BiAlB2O6 (No. 5), Cd replacing Al, 1 in 4 / PBE0 / computed widest DOS gap near the Fermi level EF: 4.514 eV / computed ε(lowest unoccupied) − ε(highest occupied): 1.385 eV / net spin magnetisation per cell: 1 Bohr magnetons / highest spin moment of any atom: 0.238 Bohr magnetons
RbPtO6I (P312), (11-20) surface, 5.2 Å film / r²SCAN / electron affinity χ: 4.72 eV
Ag2Cu (No. 123) / r2SCAN+D3(BJ) / near-Fermi-level density of states (DOS, window half-width ≈ 0.4 eV): 0.259 states/eV per atom
AuCu6Sn5 (No. 6) / BEEF-vdW / near-Fermi-level density of states (DOS, window half-width ≈ 0.4 eV): 0.367 states/eV per atom